Computed values

- monoclinic K2CdCl4 (space group No. 12): r²SCAN formation energy per atom -1.88 eV atom⁻¹
- cubic Nb3AuN (space group No. 221): GGA-PBEsol formation energy per atom -0.66 eV atom⁻¹
- tetragonal Ca2Ni (space group No. 140): GGA-PBEsol formation energy per atom -0.02 eV atom⁻¹
- triclinic B2Al2NAs2P (space group No. 1): r²SCAN formation energy per atom -0.36 eV atom⁻¹
- monoclinic KInSi2O6 (space group No. 15): PBEsol+D3 (remark: doubtful: it includes the strain energy of another functional's geometry) formation energy per atom -2.48 eV atom⁻¹
- tetragonal RbAuC2 (space group No. 131): TPSS formation energy per atom 0.12 eV atom⁻¹
- tetragonal SnGe2SiS8 (space group No. 81): HSE formation energy per atom -0.46 eV atom⁻¹
- monoclinic In2AlP2Sb (space group No. 8): GGA-PBEsol formation energy per atom -0.22 eV atom⁻¹
- K2VMnF6 (space group Fm-3m): r²SCAN formation energy per atom -3.05 eV atom⁻¹
- rhombohedral ScAlSb2S6 (space group No. 160): rVV10 formation energy per atom -0.93 eV atom⁻¹
- orthorhombic InGa3As2Bi2 (space group No. 38): r²SCAN+D4 formation energy per atom -0.14 eV atom⁻¹
- rhombohedral Lu3N2 (space group No. 166): GGA-PBEsol formation energy per atom -1.50 eV atom⁻¹
- Ca2Mn2Rh2AsP3 (space group C2): r²SCAN+rVV10 formation energy per atom -0.85 eV atom⁻¹
- Co2TaSi2 (space group I4/mmm): DFT-LDA formation energy per atom -0.59 eV atom⁻¹
- orthorhombic Hf2TiFe6Sn3 (space group No. 71): HSE formation energy per atom 0.17 eV atom⁻¹
- tetragonal LiBaSH (space group No. 129): HSE (remark: doubtful: it includes the strain energy of another functional's geometry) formation energy per atom -1.27 eV atom⁻¹
- orthorhombic LaNi2SbAs (space group No. 63): r²SCAN formation energy per atom -0.81 eV atom⁻¹
- monoclinic SiS2F5 (space group No. 12): DFT-LDA (remark: doubtful: it includes the strain energy of another functional's geometry) formation energy per atom -2.25 eV atom⁻¹
- rhombohedral BeCdZn2Te4 (space group No. 160): MS-PBEl (remark: doubtful: the cell isn't fully relaxed) formation energy per atom -0.39 eV atom⁻¹
- cubic LaYInZn (space group No. 216): RPA@r²SCAN formation energy per atom -0.44 eV atom⁻¹
- MgLiVO4 (space group Cmcm): MS0 formation energy per atom -2.69 eV atom⁻¹
- orthorhombic SnSi4C2Ge3 (space group No. 44): rMS-RPBEl formation energy per atom 0.30 eV atom⁻¹
- tetragonal Sc2TiNbGe2 (space group No. 115): LAK (remark: doubtful: it includes the strain energy of another functional's geometry) formation energy per atom -0.68 eV atom⁻¹
- CdInAlTe4 (space group I-4): SCAN (remark: doubtful: it includes the strain energy of another functional's geometry) formation energy per atom -0.47 eV atom⁻¹
- tetragonal Ag2ScGe (space group No. 123): PET-OMat-S (machine-learned potential) formation energy per atom -0.29 eV atom⁻¹
- Ga2Al4N5As (space group Cm): r²SCAN formation energy per atom -0.95 eV atom⁻¹
- trigonal HgB2C8N8 (space group No. 164): r²SCAN (remark: doubtful: it includes the strain energy of another functional's geometry) formation energy per atom 0.32 eV atom⁻¹
- HgInBr (space group F-43m): DFT-LDA formation energy per atom -0.42 eV atom⁻¹
- monoclinic CaPS2Br (space group No. 12): r²SCAN+D3(BJ) formation energy per atom -1.21 eV atom⁻¹
- BaSnSeO6 (space group P312): r²SCAN formation energy per atom -1.68 eV atom⁻¹
- orthorhombic HfTiTe4 (space group No. 44): GGA-PBEsol formation energy per atom -0.54 eV atom⁻¹
- triclinic NaLa2TaS4O2 (space group No. 1): MACE-MPA-0+D3(BJ) (machine-learned potential) (remark: doubtful) formation energy per atom -2.27 eV atom⁻¹